PET-OMat-S (machine-learned potential) predicts that AlGaBi2 [P3m1] has a frequency of the lowest Γ-point optical mode (negative values denote imaginary frequencies) of 28.76 1/cm.
r2SCAN meta-GGA predicts that Sr2BiTaO6 [Pmm2] has a frequency of the lowest Γ-point optical mode (negative values denote imaginary frequencies) of -93.05 1/cm.
optB88-vdW predicts that MoReTe4 [Cm] has a frequency of the lowest Γ-point optical mode (negative values denote imaginary frequencies) of 82.08 1/cm.
DFT (PBEsol) gives InAlP2 [P3m1] a frequency of the lowest Γ-point optical mode (negative values denote imaginary frequencies) of 71.84 1/cm and an ε∞ (isotropic average) of 9.364.
GFN1-xTB (tight binding) predicts that Ga7As6Sb [I-4m2] has a frequency of the lowest Γ-point optical mode (negative values denote imaginary frequencies) of 28.31 1/cm.
DFT (PBE) gives Ga13Ge2 [R-3m] a frequency of the lowest Γ-point optical mode (negative values denote imaginary frequencies) of 18.49 1/cm.
DFT (PBEsol) gives CuAlC2O6 [R-3] (-1.5% (0001) biaxial strain) a frequency of the lowest Γ-point optical mode (negative values denote imaginary frequencies) of 104.4 1/cm.
CHGNet 0.3.0 (machine-learned potential) gives ScGaAl2O6 [R3] (+4.5% (0001) biaxial strain) a frequency of the lowest Γ-point optical mode (negative values denote imaginary frequencies) of 177.0 1/cm.
DFT (PBE) predicts that α-lithium aluminium oxide (-0.5% [0001] uniaxial strain) has a frequency of the lowest Γ-point optical mode (negative values denote imaginary frequencies) of 241.7 1/cm and an ε∞ (isotropic average) of 3.098.
DFT (PBEsol) predicts that PbSi7C8 [P3m1] (at 5 GPa) has a frequency of the lowest Γ-point optical mode (negative values denote imaginary frequencies) of 58.09 1/cm.
DFT (PBEsol) predicts that α-ditantalum carbide (+2.4% (0001) biaxial strain) has a frequency of the lowest Γ-point optical mode (negative values denote imaginary frequencies) of 122.0 1/cm.
PET-MAD-S 1.6 (machine-learned potential) predicts that InGaAlAs3 [P3m1] has a frequency of the lowest Γ-point optical mode (negative values denote imaginary frequencies) of 33.13 1/cm.